Computed values

| formula | symmetry | method | longitudinal modulus C$_{L}$ as entered in AMSET [GPa] |
|---|---|---|---|
| In1 Li1 S2 | No. 33 | strained cells' stresses (r2SCAN) | 63 |